Computed values

## Pd₅Sb₃Sr (space group Cmcm, orthorhombic)
r2SCAN results
reflectance at 450 nm: 46 %
reflectance at 550 nm: 53 %
reflectance at 633 nm: 59 %
reflectance at 650 nm: 60 %

## Al₈HfSc₃ (space group R3m, rhombohedral)
r2SCAN results
reflectance at 450 nm: 59 %
reflectance at 550 nm: 65 %
reflectance at 633 nm: 64 %
reflectance at 650 nm: 63 %